Formula, Symmetry, Case, Functional, Work function [eV], expt.
V5GaC2, "Immm, no. 71", (013) surface, DFT (r2SCAN), 3.9, -
ScCo2P2, "I4/mmm, no. 139", (102) surface, DFT (r2SCAN), 4.5, -
Ni2As, "Cmc21, no. 36", "(130) surface, spin-unpolarized", DFT (r2SCAN), 4.8, -
Zr19C16As4, "R-3m, no. 166", (0001) surface, DFT (r2SCAN), 5.4, -
Fe5Ga2Si, "I4/mmm, no. 139", (112) surface, DFT (r2SCAN), 4.3, -
C40 TaSi2, P6422, (10-10) surface, DFT (r2SCAN), 4.0, TaSi2 (P6222): work function 4.71 eV (298 K)
NiSn4, "P3121, no. 152", "(10-11) surface, spin-unpolarized", DFT (r2SCAN), 4.3, -
Hf5Al2C3, "R-3m, no. 166", (01-12) surface, DFT (r2SCAN), 3.8, -
ZrNiGe, "Pnma, no. 62", "(210) surface, spin-unpolarized", DFT (r2SCAN), 4.3, -
TiSiSb, P4/nmm, (001) surface, DFT (r2SCAN), 4.7, -
Gd2GaHf3N3, "C2/m, no. 12", (001) surface, DFT (r2SCAN), 2.4, -
RbHf4Ta2N9, "Cmmm, no. 65", (010) surface, DFT (r2SCAN), 3.9, -
La3CBi, Pnma, (012) surface, DFT (r2SCAN), 2.6, -
L12 NiPt3, -, (211) surface, DFT (r2SCAN), 5.2, -